First-principles data

With r²SCAN, we obtain for Sr 3d core-level photoemission in SrNb₂O₆ (C2/m, no. 12) (reference: strontium, in space group 225) a BE relative to the VBM of 130.51 eV, a core-level shift of -3.69 eV, an initial-state core-level shift of -5.59 eV and a core-hole screening contribution to the binding energy shift of 1.90 eV. With HSE, we obtain for Sb 3d5/2 core-level photoemission in InSb a BE relative to the VBM of 524.72 eV. Calculations on the S 2p3/2 core level of Ag2S3 (Fdd2) with HSE yield a BE relative to the VBM of 162.41 eV. With HSE, we obtain for P 2p3/2 core-level photoemission in AgPS₃ (C2/m, no. 12) a BE relative to the VBM of 131.19 eV. With HSE, we obtain for In 3d5/2 core-level photoemission in ZnInAsTe (R3m, no. 160) a BE relative to the VBM of 441.31 eV. Calculations on Ga 2p core-level photoemission in ordered GaSb₀.₁₂₅As₀.₈₇₅ (F-43m, no. 216) (reference: gallium, in space group 64) with r²SCAN yield a BE relative to the VBM of 1116.76 eV, a core-level shift of 0.36 eV, an initial-state core-level shift of -0.19 eV and a core-hole screening contribution to the binding energy shift of 0.55 eV. Calculations on O 1s core-level photoemission in Sr₂MgGe₂O₇ melilite (reference: IrO2, in space group 136) with r²SCAN yield a BE relative to the VBM of 528.17 eV, a core-level shift of -1.83 eV, an initial-state core-level shift of -4.06 eV and a core-hole screening contribution to the binding energy shift of 2.22 eV. Calculations on Cu 2p core-level photoemission in CuAu-type CuInS₂ (reference: copper, in space group 225) with r²SCAN yield a BE relative to the VBM of 932.19 eV, a core-level shift of -0.51 eV, an initial-state core-level shift of -1.49 eV and a core-hole screening contribution to the binding energy shift of 0.98 eV. With HSE, we obtain for O 1s core-level photoemission in SiO₂ (Cc, no. 9) a BE relative to the VBM of 528.04 eV. With HSE, we obtain for O 1s core-level photoemission in spinel Cu₂GeO₄ a BE relative to the VBM of 527.48 eV. Calculations on Zr 3d5/2 core-level photoemission in ordered Hf₀.₇₅Zr₀.₂₅O₂ (P1, no. 1) with HSE yield a BE relative to the VBM of 178.15 eV. Calculations on Ga 2p core-level photoemission in 2H β-GaSe (reference: gallium, in space group 64) with r²SCAN yield a BE relative to the VBM of 1117.19 eV, a core-level shift of 0.79 eV, an initial-state core-level shift of -0.10 eV and a core-hole screening contribution to the binding energy shift of 0.89 eV. Calculations on Ru 3d5/2 core-level photoemission in RuIn₃ (P4₂/mnm, no. 136) with HSE yield a BE relative to the VBM of 277.40 eV. Calculations on Mo 3d5/2 core-level photoemission in Zn₂Mo₃O₈ (P6₃mc, no. 186) with r2SCAN+U yield a BE relative to the VBM of 229.47 eV. Calculations on the Nb 3d5/2 core level of Li4Ta3NbO12 (R3) with HSE yield a BE relative to the VBM of 202.88 eV. With r²SCAN, we obtain for Rh 3d core-level photoemission in bowieite (Rh₂S₃) (reference: rhodium, in space group 225) a BE relative to the VBM of 307.98 eV, a core-level shift of 0.78 eV, an initial-state core-level shift of 0.08 eV and a core-hole screening contribution to the binding energy shift of 0.69 eV. With HSE, we obtain for the Ga 2p3/2 core level of GaVO4 (Cmcm) a BE relative to the VBM of 1111.82 eV. With r²SCAN, we obtain for Se 3d core-level photoemission in 2H-MoSe₂ (P6₃/mmc, no. 194) (reference: 2H-NbSe2, in space group 194) a BE relative to the VBM of 53.97 eV, a core-level shift of 0.87 eV, an initial-state core-level shift of 0.57 eV and a core-hole screening contribution to the binding energy shift of 0.30 eV. With HSE, we obtain for the F 1s core level of PdF4 (Fdd2) a BE relative to the VBM of 679.72 eV. Calculations on B 1s core-level photoemission in MgB₄ (Pnma, no. 62) with HSE yield a BE relative to the VBM of 188.12 eV. With r²SCAN, we obtain for the Ba 3d core level of Ba4Nb2O9 (P63/m) (reference: barium, in space group 229) a BE relative to the VBM of 778.13 eV, a core-level shift of -2.37 eV, an initial-state core-level shift of -4.29 eV and a core-hole screening contribution to the binding energy shift of 1.92 eV. Calculations on Li 1s core-level photoemission in anticotunnite Li₂O (reference: lithium, in space group 229) with r²SCAN yield a BE relative to the VBM of 53.00 eV, a core-level shift of -1.70 eV, an initial-state core-level shift of -3.93 eV and a core-hole screening contribution to the binding energy shift of 2.23 eV. Calculations on Si 2p3/2 core-level photoemission in Ca₃SiO (Imma, no. 74) with HSE yield a BE relative to the VBM of 98.08 eV. Calculations on the Y 3d5/2 core level of LaY7O12 (I212121) with HSE yield a BE relative to the VBM of 153.04 eV. With HSE, we obtain for the Y 3d5/2 core level of YScO3 (Imma) a BE relative to the VBM of 154.05 eV. Calculations on Zn 2p core-level photoemission in ZnCN₂ (I-42d, no. 122) (reference: zinc, in space group 194) with r²SCAN yield a BE relative to the VBM of 1020.51 eV, a core-level shift of -1.29 eV, an initial-state core-level shift of -3.19 eV and a core-hole screening contribution to the binding energy shift of 1.90 eV. Calculations on Y 3d5/2 core-level photoemission in pyrochlore Y₂Ti₂O₇ with HSE yield a BE relative to the VBM of 153.69 eV. With r²SCAN, we obtain for Ag 3d core-level photoemission in AgMg₂AlSe₄ (I-42m, no. 121) (reference: silver, in space group 225) a BE relative to the VBM of 367.07 eV, a core-level shift of -1.23 eV, an initial-state core-level shift of -2.37 eV and a core-hole screening contribution to the binding energy shift of 1.13 eV. Calculations on Ge 3d5/2 core-level photoemission in Bi₂GeS₄ (R-3m, no. 166) with HSE yield a BE relative to the VBM of 29.19 eV. With HSE, we obtain for Ni 2p3/2 core-level photoemission in wolframite-type NiMoO₄ (P2/c, no. 13) a BE relative to the VBM of 851.23 eV. Calculations on Si 2p core-level photoemission in 15R-SiC (R3m, no. 160) (reference: silicon, in space group 227) with r²SCAN yield a BE relative to the VBM of 99.11 eV, a core-level shift of 0.32 eV, an initial-state core-level shift of -0.48 eV and a core-hole screening contribution to the binding energy shift of 0.80 eV. Calculations on Zn 2p3/2 core-level photoemission in brannerite-type ZnV₂O₆ with HSE yield a BE relative to the VBM of 1016.17 eV.